At the PBE0-D3(BJ) level, the gas-phase reaction Ti(NMe2)3(Me-amd) → Ti(NMe2)3 + Me-amd (Me-amd: N,N'-dimethylacetamidinato) shows a shortest Ti-N distance to the leaving ligand in the reactant of 2.073 Å, a longest Ti-N distance to the leaving ligand in the reactant of 2.217 Å, a total Wiberg-Mayer bond order to the leaving ligand of 0.86, a Bader charge on the leaving ligand in the reactant of -0.62 e and an electronic dissociation energy to unrelaxed fragments of 454 kJ/mol.